Calculated properties

| Compound | Space group | Case | Functional | Result |
|---|---|---|---|---|
| Cs7Tl6In5 | #161 | - | hybrid DFT (HSE06) | calculated direct gap Eg^dir 0.73 eV; calculated Eg^SOC 0.53 eV |
| ordered RbNaSnSbBr0.5Cl0.5 | #160 | - | AMSET without the carriers' screening of phonons (r2SCAN's bands fitted to HSE06's, with spin-orbit coupling) | n-type Seebeck coefficient S (10¹⁹ cm⁻³, 600 K, AMSET) -413 uV/K; 1/τ_POP (electrons, pure crystal, 600 K) 129.8 per ps |
| BeSc2S4 | Fd-3m | (210) surface | DFT (r2SCAN) | surface energy 0.74 J m⁻² |
| Hf3Ge | #86 | - | DFT (r2SCAN) | E_form -0.52 eV atom⁻¹ |